Simulation summary

With r²SCAN, we obtain for Mn₂Co₄InSn(10-17) surface (space group #166) a surface energy σ of 1.72 J m-2.
Calculations on Zr₃S₄(010) surface (space group #65) with r²SCAN yield a surface energy σ of 0.61 J m-2.
With r²SCAN, we obtain for TiNiPt₂(221) surface (space group #123) (treated as non-magnetic) a surface energy σ of 2.32 J m-2.
Calculations on the (102) surface of Mg2AsI6Br (space group P-1) with r²SCAN yield a surface energy σ of 0.08 J m-2.
With r²SCAN, we obtain for the (111) surface of orthorhombic NiGe (space group Pnma) (no spin) a surface energy σ of 1.43 J m-2.
Calculations on NiAs-type MgTe(20-23) surface (space group #194) with PBEsol yield a surface energy σ of 0.47 J m-2.
With r²SCAN+rVV10, we obtain for LiHgTaS₄(101) surface (space group #82) a surface energy σ of 0.36 J m-2.
Calculations on Hf₃CoIr₂Bi₃(130) surface (space group #44) (treated as non-magnetic) with r²SCAN yield a surface energy σ of 1.66 J m-2.
Calculations on Cr₅C₄N(102) surface (space group #38) (treated as non-magnetic) with PBEsol yield a surface energy σ of 3.83 J m-2.
With r²SCAN+D4, we obtain for the (100) surface of (BF3)(CF4)2(SeF4) (space group P1) a surface energy σ of 0.07 J m-2.
Calculations on the (102) surface of ZnAl2SnSb4 (space group I-42m) with r²SCAN yield a surface energy σ of 0.61 J m-2.
Calculations on Li₂NiSn(110) surface (space group #216) (treated as non-magnetic) with r²SCAN yield a surface energy σ of 0.94 J m-2.
With r²SCAN+rVV10, we obtain for Cs₂AuH₂I(103) surface (space group #123) a surface energy σ of 0.27 J m-2.
Calculations on FeCo₄Ni₂CuB₄(011) surface (space group #6) with r²SCAN yield a surface energy σ of 2.52 J m-2.
Calculations on the (304) surface of Cs4RbSiBiAs2 (space group P21/m) with r²SCAN (remark: perhaps lowered by a distortion) yield a surface energy σ of 0.19 J m-2.
Calculations on the (14-50) surface of Cs2Rb3KTa2O8 (space group R3) with r²SCAN yield a surface energy σ of 0.24 J m-2.
With r²SCAN, we obtain for MgZnBr₄(001) surface (space group #10) a surface energy σ of 0.02 J m-2.
With r²SCAN, we obtain for monoclinic Dy₂O₃(40-1) surface (space group #12) a surface energy σ of 1.23 J m-2.
Calculations on ErNiZnSi₂(151) surface (space group #65) (treated as non-magnetic) with r²SCAN yield a surface energy σ of 1.26 J m-2.
Calculations on the (201) surface of FeNiBe2 (space group P4/mmm) with r²SCAN yield a surface energy σ of 2.69 J m-2.
With r²SCAN, we obtain for Cs₂LiBiO₃(100) surface (space group #62) a surface energy σ of 0.15 J m-2.
Calculations on Li₂B₄O₇(101) surface (space group #110) with r²SCAN yield a surface energy σ of 0.90 J m-2.
Calculations on CaCu₂Al(101) surface (space group #33) with PBEsol yield a surface energy σ of 1.22 J m-2.
Calculations on Tl₂ZnSiTe₄(310) surface (space group #121) with r²SCAN+rVV10 yield a surface energy σ of 0.39 J m-2.